Calculated properties

| Compound | Symmetry | Theory | Calculated bandgap [eV] |
|---|---|---|---|
| P4O7 | P21/c, no. 14 | r2SCAN+rVV10 | 4.2 |
| InGaSeS2 | Cmc21 | HSE06 hybrid DFT | 2.6 |
| V8RuCu7O32 | P1, no. 1 | HSE06+D3 | 1.7 |
| FeKH4P4O14 | P-1, no. 2 | HSE06 hybrid DFT | 4.4 |
| GeAs4Te7 | P-3m1 | vdW-DF3-opt2 | 0.1 |
| ordered Ba1.875Ca0.125TeO5 | P1, no. 1 | r2SCANh | 4.3 |
| Zn3SeS2 | Cc | G0W0 with spin-orbit coupling | 3.3 |
| ZrNb3N6 | P21/m | r2SCAN meta-GGA | 0.0 |
| BeMgSi2P4 | I-42m, no. 121 | an optimally tuned hybrid | 1.6 |
| BaAg2Te2 | Pnma | HSE06 hybrid DFT | 1.4 |
| VAsO4 | Pbcn | G0W0 with spin-orbit coupling | 4.6 |
| Pd2Te3 | R-3m, no. 166 | r2SCAN meta-GGA | 0.0 |